Calculated properties

| Formula | Space group | Method | Remark | Energy of mixing from Sb4Se3Te3 and Sb4S3Te3 in the R3m structure [meV/atom] |
|---|---|---|---|---|
| Sb8SeS5Te6 | Cm | r2SCAN+D3(BJ) | doubtful: it includes the strain energy of another functional's geometry | -2.683 |
| Sb8Se5STe6 | Cm | N12 | doubtful: it includes the strain energy of another functional's geometry | -1.077 |